Simulation summary

CH$_2$ICHO/Ru(0001) by rev-vdW-DF2 (remark: this method missed its lab check on binding energies; some starts fell apart, so it may be short-lived) → harmonic free energy of adsorption at 10 Pa and 200 °C -0.74 eV, harmonic free energy of adsorption at 10 Pa and 300 °C -0.45 eV, harmonic free energy of adsorption at 10 Pa and 400 °C -0.17 eV